- bond-cleaving attack of HF, accompanied by HCl, on the Si–N bond of the Si3N4 cluster model SiH(OH)2-NHSiH3 in water, 3 additional explicit water molecules, 1 M preassociated etchant, associative pathway: ωB97M-V/SMD//B3LYP-D4 (remark: this method missed its lab check) E_elec(RC) rel. to isolated reactants -64.9 kJ/mol, electronic energy of the first saddle point (Si–F bond making with H transfer) relative to the separated-reactant asymptote -48.1 kJ/mol, electronic energy of the intermediate (IM, adduct) relative to the separated-reactant asymptote -111.9 kJ/mol, electronic energy of the silicon–nitrogen bond cleavage transition state (TS2) referenced to the infinitely separated reactants -89.3 kJ/mol, electronic energy of the post-reaction complex with respect to the separated reactants -148.7 kJ/mol
- Si–Si oxidation by ClO⁻(aq) in silicon modeled as the SiH2(OH)-SiH3 cluster, +3 explicit H2O, 1 M etchant, 1-step oxidation: ωB97M-V/SMD//B3LYP-D4 (remark: this method missed its lab check) E_elec(RC) rel. to isolated reactants -42.7 kJ/mol, electronic energy of the transition state relative to the separated reactants (2 Si-O bonds form, Si-Si breaks and O-Cl breaks) -31.7 kJ/mol, electronic energy of the post-reaction complex with respect to the separated reactants -574.5 kJ/mol
- Ge–O bond cleavage in Ge(OH)3-OGe(OH)3 (a cluster model of GeO2) by H3PO4 in aqueous solution, microsolvated with 1 extra H2O, 1 mol·L⁻¹ etchant, associative (via adduct): ωB97M-V/SMD//B3LYP-D4 (remark: this method missed its lab check) E_elec(RC) rel. to isolated reactants -79.9 kJ/mol, electronic energy of the first saddle point (Ge–O bond making with H transfer) relative to the separated-reactant asymptote -52.9 kJ/mol, relative electronic energy of the first intermediate (adduct, separated reactants = 0) -59.3 kJ/mol, electronic energy of the second transition state (hydrogen transfer) with respect to the isolated reactants -55.1 kJ/mol, relative electronic energy of the second intermediate (adduct, separated reactants set to zero) -68.5 kJ/mol, electronic energy of TS3 (2 H transfers) relative to the separated reactants -30.9 kJ/mol
- the aqueous cleavage of the Si-Si bond of SiH2-SiH2 in the ring SiH2(SiH2)4 (a cluster model of amorphous silicon) by water, 3 further explicit waters, in pure water, direct path with no adduct: ωB97M-V/SMD//B3LYP-D4 (remark: this method missed its lab check) E_elec(RC) rel. to isolated reactants -28.7 kJ/mol, electronic energy of the first transition state relative to the separated reactants (Si-O forms, Si-Si breaks and 2 H transfers) 75.1 kJ/mol, electronic energy of the intermediate (bond cleaved, new group on the center) relative to the separated reactants 55.6 kJ/mol, second-step (2 H transfers) transition-state electronic energy relative to the reactants at infinite separation 71.3 kJ/mol, electronic energy of the post-reaction complex with respect to the separated reactants -89.9 kJ/mol
- the aqueous cleavage of the Ge-H bond of GeH2(SiH3)-H (a cluster model of SiGe) by OH⁻ with N(CH3)4⁺, 3 further explicit waters, etchant at 1 mol/L, its parts already together, direct path with no adduct: ωB97M-V/SMD//B3LYP-D4 (remark: this method missed its lab check) E_elec(RC) rel. to isolated reactants -23.3 kJ/mol, electronic energy of the intermediate (bond cleaved, new group on the center) relative to the separated reactants 58.4 kJ/mol, electronic energy of the second transition state (hydrogen transfer) with respect to the isolated reactants 65.1 kJ/mol, electronic energy of the post-reaction complex with respect to the separated reactants -9.5 kJ/mol
- aqueous cleavage of the Ga-O bond of Ga(OH)2(H2O)-OIn(OH)2(H2O) (a cluster model of an oxide of In, Ga, Zn or Sn, such as IGZO or ITO) by oxalic acid, plus 3 explicit H2O, etchant conc. 1 M, route beginning with attachment of the incoming group to the metal: ωB97M-V/SMD//B3LYP-D4 (remark: this method missed its lab check; includes the metal's uptake of water; the metal may hold too few waters; forms with a further bridge, which can be much lower, were left out) E_elec(RC) rel. to isolated reactants -118.0 kJ/mol, electronic energy of the first transition state (Ga-O bond formation) relative to the separated reactants -109.3 kJ/mol, ΔEel of the intermediate vs. separated reactants (scissile bond intact, new non-aqua ligand on the metal) -160.0 kJ/mol, electronic energy of the gallium–oxygen bond cleavage transition state (TS2) referenced to the infinitely separated reactants -91.2 kJ/mol
- the aqueous cleavage of the Si-N bond of Si(CH3)(OH)2-NHSiH3 (a cluster model of SiCN) by H3PO4 with H3O⁺, 3 further explicit waters, etchant at 1 mol/L, its parts already together, associative path: ωB97M-V/SMD//B3LYP-D4 (remark: this method missed its lab check) E_elec(RC) rel. to isolated reactants -76.5 kJ/mol, electronic energy of the first transition state (Si-O bond formation) relative to the separated reactants -47.3 kJ/mol, electronic energy of the intermediate (IM, adduct) relative to the separated-reactant asymptote -82.2 kJ/mol, electronic energy of the silicon–nitrogen bond cleavage transition state (TS2) referenced to the infinitely separated reactants -72.4 kJ/mol, electronic energy of the post-reaction complex with respect to the separated reactants -128.8 kJ/mol
- oxidation of the Si-C linkage of Si(OH)2F-CH2SiH3 (a SiC or SiCO cluster model) by H2O2 and F⁻ anion in aqueous solution, multi-step oxidation pathway, 3 extra explicit waters, 1 mol L⁻¹ pre-associated etchant: ωB97M-V/SMD//B3LYP-D4 (remark: this method missed its lab check) E_elec(RC) rel. to isolated reactants -53.3 kJ/mol, electronic energy of the first saddle point (Si–O bond making with H transfer) relative to the separated-reactant asymptote -17.8 kJ/mol, electronic energy of the intermediate (IM, adduct) relative to the separated-reactant asymptote -23.8 kJ/mol, electronic energy of the post-reaction complex with respect to the separated reactants -364.2 kJ/mol
- In–P bond cleavage in In(OH)2(H2O)-PH2 (a cluster model of InP) by HF in aqueous solution, plus 4 explicit H2O, etchant conc. 1 M, route beginning with attachment of the incoming group to the metal: ωB97M-V/SMD//B3LYP-D4 (remark: this method missed its lab check; includes the metal's uptake of water; the metal may hold too few waters) E_elec(RC) rel. to isolated reactants -112.6 kJ/mol, hydrogen-transfer TS1 electronic energy relative to separated reactants -21.1 kJ/mol, electronic energy of the first intermediate relative to the separated reactants (with the bond whole and no new group other than water on the metal) -66.9 kJ/mol, ΔE‡_elec (separated reactants → TS2, In–F bond formation) -41.5 kJ/mol, electronic energy ΔE of intermediate 2 measured from the isolated reactants, with the bond retained and a new non-aqua ligand on the metal -76.8 kJ/mol, electronic energy of TS3 (In-P bond cleavage) relative to the separated reactants -69.1 kJ/mol
- aqueous-phase reaction SiF3-Si(SiH3)2GeH3 + H2O (Si–Si cleavage, SiGe cluster model), associative reaction in pure water with 3 more waters included explicitly: ωB97M-V/SMD//B3LYP-D4 (remark: this method missed its lab check) E_elec(RC) rel. to isolated reactants -28.1 kJ/mol, electronic energy of the first saddle point (Si–O bond making with H transfer) relative to the separated-reactant asymptote 2.5 kJ/mol, electronic energy of the intermediate (IM, adduct) relative to the separated-reactant asymptote -47.7 kJ/mol, TS2 electronic energy relative to separated reactants (Si-Si bond breaking, 2 H transfers) 23.8 kJ/mol, electronic energy of the post-reaction complex with respect to the separated reactants -116.9 kJ/mol
- the aqueous cleavage of the Si-N bond of Si(CH3)2(NH2)-NHSiH3 (a cluster model of SiCN) by H2PO4⁻, 3 further explicit waters, etchant at 1 mol/L, associative path: ωB97M-V/SMD//B3LYP-D4 (remark: this method missed its lab check) E_elec(RC) rel. to isolated reactants -56.3 kJ/mol, electronic energy of the first transition state (Si-O bond formation) relative to the separated reactants -28.4 kJ/mol, relative electronic energy of the first intermediate (adduct, separated reactants = 0) -77.8 kJ/mol, electronic energy of the second transition state (hydrogen transfer) with respect to the isolated reactants -39.8 kJ/mol, relative electronic energy of the second intermediate (adduct, separated reactants set to zero) -80.7 kJ/mol, electronic energy of TS3 (Si-N bond cleavage) relative to the separated reactants -67.3 kJ/mol
- aqueous Si–Ge oxidation reaction between H2O2 and the Si(OH)F2–GeH3 molecular cluster model of SiGe, with 3 extra water molecules treated explicitly, 1 mol L⁻¹ etchant, oxidation via a multistep mechanism: ωB97M-V/SMD//B3LYP-D4 (remark: this method missed its lab check) E_elec(RC) rel. to isolated reactants -36.1 kJ/mol, electronic energy of the first saddle point (Si–O bond making with H transfer) relative to the separated-reactant asymptote -10.6 kJ/mol, electronic energy of the intermediate (IM, adduct) relative to the separated-reactant asymptote -18.8 kJ/mol, ZPE-uncorrected electronic energy of TS2 relative to separated reactants, Ge-O forming, Si-Ge and O-O breaking plus H transfer 9.3 kJ/mol, electronic energy of the post-reaction complex with respect to the separated reactants -514.1 kJ/mol
- water attack on cluster-modeled SiO2 (Si(OSiH3)F2-OSiH3) with Si-O bond rupture in aqueous solution, no further explicit waters, etchant at 1 mol/L, direct path with no adduct: ωB97M-V/SMD//B3LYP-D4 (remark: this method missed its lab check) E_elec(RC) rel. to isolated reactants -17.2 kJ/mol, electronic energy of the transition state relative to the separated reactants (Si-O forms, Si-O breaks and H transfer) 93.4 kJ/mol, electronic energy of the post-reaction complex with respect to the separated reactants -6.8 kJ/mol
- aqueous Si-Si bond cleavage of SiF2-Si by HF2⁻ plus NH4⁺, ten-atom silicon cage capped with H, edge site, as on the (100) face (cluster model), 3 additional explicit water molecules, 1 M preassociated etchant, associative pathway: ωB97M-V/SMD//B3LYP-D4 (remark: this method missed its lab check) E_elec(RC) rel. to isolated reactants -43.1 kJ/mol, electronic energy of the first transition state (Si-F bond formation) relative to the separated reactants -42.9 kJ/mol, relative electronic energy of the first intermediate (adduct, separated reactants = 0) -61.3 kJ/mol, Eel(INT2, bond cleaved, new group on the center) − Eel(separated reactants) -24.3 kJ/mol, TS3 ΔEel vs. isolated reactants (Si-O forming, H transfer) -4.8 kJ/mol, electronic energy of the post-reaction complex with respect to the separated reactants -179.3 kJ/mol
- Ge–Si bond cleavage in Ge(SiH3)(OH)F-SiH3 (a cluster model of SiGe) by HF2⁻ in aqueous solution, explicit solvation by 3 further H2O, 1 mol dm⁻³ etchant, by an associative mechanism: ωB97M-V/SMD//B3LYP-D4 (remark: this method missed its lab check) E_elec(RC) rel. to isolated reactants -43.8 kJ/mol, relative electronic energy of the first intermediate (adduct, separated reactants = 0) -53.8 kJ/mol, electronic energy of the germanium–silicon bond cleavage transition state (TS2) referenced to the infinitely separated reactants 77.4 kJ/mol, Eel(INT2, bond cleaved, new group on the center) − Eel(separated reactants) 75.1 kJ/mol, electronic energy of TS3 (2 H transfers) relative to the separated reactants 100.6 kJ/mol, electronic energy of the post-reaction complex with respect to the separated reactants -94.9 kJ/mol
- oxidation of the Si-Ge bond in the SiGe cluster model Si(OH)F2-GeH3 by aqueous peracetic acid, with 3 extra water molecules treated explicitly, 1 mol L⁻¹ etchant, oxidation via a multistep mechanism: ωB97M-V/SMD//B3LYP-D4 (remark: this method missed its lab check) E_elec(RC) rel. to isolated reactants -34.6 kJ/mol, electronic energy of the first saddle point (Si–O bond making with H transfer) relative to the separated-reactant asymptote -12.3 kJ/mol, electronic energy of the intermediate (IM, adduct) relative to the separated-reactant asymptote -33.6 kJ/mol, ZPE-uncorrected electronic energy of TS2 relative to separated reactants, Ge-O forming plus Si-Ge and O-O breaking -2.2 kJ/mol, electronic energy of the post-reaction complex with respect to the separated reactants -525.0 kJ/mol